Computed values

compound & method & nearest-neighbour distance to Ti at the foot of the step [angstrom] & magnitude of the Hirshfeld-partitioned spin moment at the step foot [μB] \\
\hline
a single Cu adatom at a B step (with a triangular microfacet) of Ti(0001) & DFT-PBEsol & 2.52 & 0.01 \\